DFT results

With ωB97M-V//ωB97X-D3(BJ), we obtain for gaseous Mo(PF3)2 (name: bis(trifluorophosphine)molybdenum) (remark: a ground state's spin is unsure) a GS spin multiplicity of 3.
With PBEsol, we obtain for P_Mo at the (211) twin boundary in C11b MoSi2 (areal solute density 1/0.85 nm⁻²) (remark: not checked against measurements) a ΔW_sep per solute atom (Rice-Wang), solute at the most stable site of either fracture surface, negative for embrittlement of -2.56 eV.
With r²SCAN+rVV10//rev-vdW-DF2, we obtain for the reaction of adsorbed hfac with adsorbed CH3CH2OH to give adsorbed Hhfac and adsorbed CH3CH2O on Ru(0001) (Hhfac: hexafluoroacetylacetone (enol), hfac: hexafluoroacetylacetonate) (remark: not checked against measurements) a reaction energy E_rxn, non-interacting separate adsorbates of -0.28 eV.
With LAK, we obtain for La on Al's site in a stack of amorphous Al2O3 between TaN(001) electrodes with 4.8 more O per nm² (2.6 Å from the electrode's outer plane at interface 1, at a site bonded to 4 O, 8.0×10¹³ per cm²) (remark: one site in one model; includes a wider rearrangement of the stack; only its sign was checked against measurements) a change in the barrier to electrons at the gate electrode (positive when the effective work function goes up) of 0.35 eV.
With HSE06, we obtain for Gd on C's site in 3C-SiC (F-43m) (remark: a less sure level; may be too deep; a lower state may be missing; a charge may not be stable; not checked against measurements; 4f levels left out) a (0/+) defect level above the top of the valence band of 1.82 eV and a (0/+) defect level below the bottom of the conduction band of 0.41 eV.
Calculations on interstitial Ru in YAG (Y3Al5O12) (Ia-3d) (with the pure elements as reservoirs) with HSE06 (remark: a lower state may be missing; a hybrid suits this metal reservoir poorly; not checked against measurements) yield a defect formation energy E^f for a mid-gap Fermi level of 5.88 eV, an equilibrium charge state for a mid-gap Fermi level of 2 e, a formation energy E_f of the defect with charge +4 for a Fermi level at the top of the valence band of -4.11 eV, a formation energy E_f of the defect with charge +3 for a Fermi level at the top of the valence band of -2.79 eV, a formation energy E_f of the defect with charge +2 for a Fermi level at the top of the valence band of -0.41 eV and a formation energy E_f of the defect with charge +1 for a Fermi level at the top of the valence band of 3.49 eV.
Calculations on one He atom in amorphous Al2SiO5 (at one cell's lowest site, centred 2.63 Å from the nearest atom of the undisturbed glass, closest contact He to O 2.65 Å) with rev-vdW-DF2 on r²SCAN+rVV10 geometries (remark: not checked against measurements; a learned potential made the glass) yield a ΔE_sol (free gas → dissolved state, negative if exothermic) of 0.00 eV.
With PBEsol, we obtain for Zr lattice sites left vacant at random in Al3Zr (I4/mmm) (Strukturbericht D023, 12.0 defects/100 lattice sites = 48% of Zr sites) (remark: a cell changed shape, which a film might not allow) an electronic density of states at the Fermi energy, N(E_F) of 0.40 states/(eV atom).
Calculations on the gas-phase ion-pair formation e⁻ + ZnF(acac) → ZnF⁻ + acac⁺ (rearranged) + e⁻ (acac: acetylacetonato) with ωB97M-V//ωB97X-D3(BJ) (remark: not checked against measurements) yield a 0 K thermochemical limit for the reaction of 10.38 eV.
With HSE06-D3(BJ)//r²SCAN+rVV10, we obtain for GeCl4 adsorbed on Ge(100)-(2×1):H with one H per dimer atom (surface cell area 1.28 nm²) (remark: not checked against measurements) an adsorption energy for molecular (undissociated) adsorption, negative if favourable of -0.54 eV.
Calculations on the aqueous cleavage of the Si-Ge bond of Si(GeH3)(OH)2-GeH3 (a cluster model of SiGe) by water (helped by F⁻) (3 further explicit waters, etchant at 1 mol/L, direct path with no adduct) with ωB97M-V/C-PCM//B3LYP-D4 (remark: this method missed its lab check) yield a ΔG of the reactant complex vs. separated reactants (25 °C) of 10.1 kJ mol⁻¹, a Gibbs free energy of the first transition state (Si–O formation, Si–Ge cleavage and H transfer) relative to the separated reactants at 25 °C of 50.8 kJ mol⁻¹, a Gibbs free energy of the intermediate (bond cleaved, new group on the central atom) relative to the separated reactants at 25 °C of 21.5 kJ mol⁻¹, a free energy of the hydrogen-transfer transition state TS2 with respect to the isolated reactants at 25 °C of 22.7 kJ mol⁻¹ and a ΔG(separated reactants → product complex) at 25 °C of -92.0 kJ mol⁻¹.
With r²SCAN+rVV10, we obtain for the band of the bend of OH bonded to Si (mixed with the motion of the slab's own bonds; Si-O stretch of OH bonded to Si; 2 modes per cell) at the reacting site before the step O-H* + RuCp2 → O-Ru(C5H5)* + CpH on α-cristobalite SiO2(101) with a single-silanol density of 4.9 nm⁻² (1.6 nm² surface cell) (remark: such values missed their lab check in r2SCAN+rVV10) a lowest harmonic frequency in the band of 957 cm⁻¹ and an ω_harm (highest mode of the band) of 983 cm⁻¹.
With LC-ωPBE-D3(BJ)/SMD//B3LYP-D4 with no outer waters, we obtain for the aqueous conversion of [TiO(OH)4]²⁻ (distorted square pyramidal, singlet) to [Ti(OH)6]²⁻ (octahedral, singlet) (balanced by liquid water) (remark: not checked against measurements) a Gibbs energy change under standard-state conditions at 25 °C of 30.5 kJ mol⁻¹.
Calculations on the reaction Rh(acac)3(g) + 3/2 SiH4(g) → Rh(s) + 3/2 SiH3OC(CH3)(CHC(CH3)(O))(g) + 3/2 Hacac(g) (Hacac: acetylacetone (enol), acac: acetylacetonate) with ωB97M(2) with measured sublimation enthalpies (remark: the same calculation in ωB97M-V missed its lab check) yield a reaction enthalpy ΔH at T = 298 K of -1.03 eV.
Calculations on the fcc Ir(111) / 4 atomic planes of fcc Al(111) / fcc Ir(111) junction (listed from the bottom up, strained by up to 2.5%, close-packed rows parallel, the two leads twinned) with PBEsol with spin–orbit coupling + Landauer transport (remark: the same calculation in r2SCAN missed its lab check on sharp joins of pure metals; an idealized interface; a layer is distorted or partly rebuilt) yield an area-normalized resistance of 1.72 fΩ m², a mean electron reflection probability of 75.3 % and a conductance per area from the Landauer formula of 0.4392 ×10¹⁵ S/m².
Calculations on an isolated neutral Cu–Cd atom pair (b = 0 trajectory on the lowest electronic state found, as a function of relative translational energy) with scalar-relativistic CCSD(T) (remark: not checked against measurements) yield a r_min at 1 eV of 1.997 Å, a r_min at 3 eV of 1.835 Å, a r_min at 10 eV of 1.602 Å, a r_min at 30 eV of 1.366 Å, a r_min at 100 eV of 1.101 Å and a r_min at 300 eV of 0.854 Å.